Simulation summary

rev-vdW-DF2 predicts that SiF$_3$N(CH$_3$)$_2$* → SiF$_2$N(CH$_3$)$_2$* + F* on the Si-terminated Mo$_5$Si$_3$(110) surface (remark: not checked against measurements) has a reaction energy with each species adsorbed separately of -0.64 eV.

rev-vdW-DF2//r2SCAN+rVV10 predicts that the reaction O-H* + AlCl3 → O-AlCl2* + HCl (first ligand exchange) on hydroxylated wurtzite ZnO(10-10), with 3.0 terminal OH, 3.0 bridging OH and 3.0 H2O per nm² (1.34 nm² cell) (remark: not checked against measurements) has a best-site reaction energy including product desorption, from separated reactants to separated products (best of the sites found) of -1.61 eV.

RPBE//rev-vdW-DF2 predicts that the elementary step HCOOH* → COOH* + H* on EtCp-covered Ir(211) (1.6 EtCp nm⁻²) (slab cell with a surface area of 1.82 nm²) (remark: not checked against measurements) has a reaction energy with each species adsorbed separately of -1.05 eV.

r2SCAN+rVV10//rev-vdW-DF2 gives the surface step Si$_2$H$_6$* + F* → SiH$_3$SiH$_2$* + HF* on an Ru(0001) slab carrying 11.8 preadsorbed F atoms per nm² (slab cell with a surface area of 1.02 nm²) (remark: not checked against measurements; it may split as it lands; an adsorbed state may be short-lived) a reaction energy with each species adsorbed separately of -1.71 eV.

r2SCAN+rVV10 gives the reaction As-Se + H2 → As-H + H-Se of one molecule with one As-Se bond in amorphous As2Se3 (lowest found in a search over such bonds) (remark: this method missed its lab check on reaction energies; a learned potential made the glass) a ΔE$_r$ with respect to the isolated gas molecule and the empty glass host (exothermic if < 0) of 0.13 eV.

r2SCAN+rVV10//rev-vdW-DF2 predicts that the reaction SiH2Cl2* → SiHCl2* + H* on Si-terminated Mo3Si(110) precovered with 3.0 CO per nm² (1.35 nm² cell) (remark: not checked against measurements; an adsorbed state may be short-lived; it may split as it lands) has a reaction energy with each species adsorbed separately of 0.19 eV.

RPBE//rev-vdW-DF2 predicts that CH$_3$CH$_2$CCH(a) → CH$_3$CH$_2$CC(a) + H(a) on CoSi$_2$(110)-Co/Si (remark: not checked against measurements) has a reaction energy with each species adsorbed separately of 0.96 eV.

r2SCAN+rVV10//rev-vdW-DF2 gives the reaction Si3H8* → SiH3SiH2* + SiH3* on Ni-terminated δ-Ni2Si(100) (axes b < a < c) precovered with 5.7 CO per nm² (slab cell with a surface area of 1.05 nm²) (remark: not checked against measurements; the layer rearranges into a higher form than its reference, and a lower one may exist; it may split as it lands) a reaction energy with each species adsorbed separately of -1.48 eV.

optB88-vdW//rev-vdW-DF2 predicts that the reaction Al(acac)Cl2* → AlCl2* + acac* on Al/Cu-terminated η2-CuAl(001) (axes b < c < a) (acac: acetylacetonate) (remark: this method puts whole depositions too far uphill) has a reaction energy with each species adsorbed separately of 0.99 eV.

rev-vdW-DF2 on r2SCAN+rVV10 geometries gives the reaction Hf-O + NH3 → Hf-NH2 + H-O of one molecule with one Hf-O bond in glassy Hf$_2$Si$_2$O$_5$N$_2$ (search over bonds of this kind, lowest result) (remark: the same calculation in r2SCAN+rVV10 missed its lab check on reaction energies; a learned potential made the glass; the search is unsure in glasses with a metal; the attacked bond doesn't fully break) a ΔE$_r$ with respect to the isolated gas molecule and the empty glass host (exothermic if < 0) of -1.41 eV.

r2SCAN+rVV10//rev-vdW-DF2 gives the reaction Rh(hfac)(CO)2* + H* → Rh(CO)2* + Hhfac* on Rh(100) (Hhfac: hexafluoroacetylacetone (enol), hfac: hexafluoroacetylacetonate) (remark: this method puts whole depositions too far uphill) a reaction energy with each species adsorbed separately of 0.24 eV.

RPBE//rev-vdW-DF2 predicts that the reaction TiCpCl3* → TiCl3* + (Cp)* on Si/Ti-terminated Ti5Si3(0001) (remark: this method puts whole depositions too far uphill; the program warned about an electronic state) has a reaction energy with each species adsorbed separately of -1.31 eV.

r2SCAN+rVV10 gives the reaction Nb-O + HBr → Nb-Br + H-O of one molecule with one Nb-O bond in glassy Nb$_2$O$_5$ (one bond selected for low E$_{TS}$, r = 2.09 Å, CN(attacked Nb) = 5 O, CN(leaving O) = 2 Nb, θ(Nb–O–Nb) = 127°) (remark: this method missed its lab check on reaction energies; a learned potential made the glass; other bonds change too; the search is unsure in glasses with a metal; the molecule falls apart with no barrier; the attacked bond doesn't fully break) a ΔE$_r$ with respect to the isolated gas molecule and the empty glass host (exothermic if < 0) of -1.13 eV.

RPBE//rev-vdW-DF2 predicts that Al(CH$_3$CH(CH$_2$)CH$_3$)F$_2$* ⟶ AlF$_2$* + CH$_3$CH(CH$_2$)CH$_3$* over the Al termination of D023-type ZrAl$_3$(110) (remark: this method puts whole depositions too far uphill) has a reaction energy with each species adsorbed separately of 0.37 eV.

optB88-vdW//rev-vdW-DF2 gives the reaction SiH(CH3)3* → SiH(CH3)2* + CH3* on Cu(111) (remark: not checked against measurements) a reaction energy with each species adsorbed separately of 0.69 eV.

RPBE//rev-vdW-DF2 gives the splitting of surface-bound SiBr$_3$ into surface-bound SiBr$_2$ and one bromine adatom on the molybdenum/silicon-terminated (110) face of tetragonal MoSi$_2$ (remark: not checked against measurements) a reaction energy with each species adsorbed separately of -0.30 eV.